Simulation summary

Crystal, Symmetry, Case, experiment, Functional, Remark, Result
trigonal MgCd₂S₂Te, P3m1, "(11-20) face, film thickness 6.4 Å", -, DFT (PBEsol), -, computed minimum direct energy gap 1.827 eV
Hf2TiSnTe6S2, P2/m, -, -, r²SCAN+D3(BJ), -, mean bond length at the S site for 3-fold coordination 2.492 Å; mean bond length at the Te site for 3-fold coordination 2.889 Å
orthorhombic Nb₂SnPb₃, Fdd2, -, -, r2SCAN meta-GGA, -, mean bond length at the Pb site for 15-fold coordination 3.446 Å
tetragonal SrPdAl₃, I4mm, "(100) face, film thickness 13.0 Å", -, HSE06 hybrid DFT, doubtful: it includes the strain energy of another functional's geometry, surface energy σ 1.07 J/m2
orthorhombic Ni₂Si, Pmmn, "(010) face, film thickness 9.4 Å", Ni2Si (Pnma): work function = 4.94 eV, rev-vdW-DF2, -, electron work function 5.18 eV
orthorhombic Zr₂CoNiPd₂Ge₃, Amm2, -, -, PET-OMat-S (machine-learned potential), -, Debye temperature derived from elastic moduli 294.3 K
tetragonal Al₂CS, I-42d, "(110) face, film thickness 5.3 Å", -, HISS, -, ionization energy 5.87 eV
tetragonal CaPdBN, P4/nmm, -, -, DFT-LDA, doubtful: it includes the strain energy of another functional's geometry, heat of formation -1.11 eV/atom
monoclinic Ba₅Ga₂Bi₅, C2/m, "(110) face, film thickness 13.4 Å", -, DFT (PBEsol), -, surface energy σ 0.55 J/m2
orthorhombic Ti₅NbRu₆, Immm, "(001) face, film thickness 19.5 Å", -, r2SCAN meta-GGA, -, surface energy σ 2.66 J/m2
tetragonal Ru₂CuAl₃, P4/mmm, -, -, DFT (PBEsol), -, N(E) within ~0.2 eV of E_F 0.371 states/eV per atom; shear modulus (VRH average) 102.9 GPa; Young's modulus (Voigt–Reuss–Hill average) 259.7 GPa; elastic stiffness coefficient c11 294.8 GPa; elastic stiffness coefficient c12 133.7 GPa; elastic stiffness coefficient c13 114.7 GPa
Li8IrO6, R-3, "P substituting for O, 16.7% P", -, DFT (PBEsol), -, length of lattice vector c 16.18 Å; mean distance between the dopant and its 7 nearest neighbours 2.427 Å; lattice volume change on a per-atom basis 15.39 %